Calculated properties

Within DD-PBE0 on HSE06 geometries, Hg on Sn's site in rutile SnO2 (P42/mnm) (charge 0, spin 1, about D2h symmetry, nucleus: Hg with 6 O at 2.13 to 2.17 Å, part of the defect and with the most spin) (remark: the isotropic part lacks core polarization) is found to have an isotropic ¹⁹⁹Hg hyperfine coupling a of -1503 MHz and an axial ¹⁹⁹Hg hyperfine coupling b (A∥ = a + 2b) of -17.6 MHz. Within PBEsol on HSE06 geometries, a Hg substitutional on Si (Hg_Si) in zinc-blende Si0.5Ge0.5 (an ordered alloy, charge +1, spin 3/2, about Td symmetry, nucleus: Hg with 4 Ge at 2.59 to 2.60 Å, part of the defect and with the most spin) (remark: the ground state is unsure; probably depends on the cell's size; sensitive to the k-mesh; the isotropic part lacks core polarization) is found to have an isotropic ¹⁹⁹Hg hyperfine coupling a of -126 MHz and an axial ¹⁹⁹Hg hyperfine coupling b (A∥ = a + 2b) of 0.00 MHz.